DFT results

crystal & space group & system & theory & remark & defect–dislocation interaction energy at defect charge q = +1, with attraction counted as positive [eV] \\
\hline
AlN (aluminum nitride) & P6_3mc & oxygen on the nitrogen sublattice at a threading edge dislocation with b = 1/3⟨11-20⟩, Burgers vector 1/3⟨11-20⟩, line along [0001], glide plane (1-100), core structure: 4 ring, one defect per 10.0 Å of line & dielectric-dependent r2SCAN hybrid on r2SCAN geometries & the same calculation in r2SCAN missed its lab check in Si; the clean core has a lower form, which was corrected for & 1.50 \\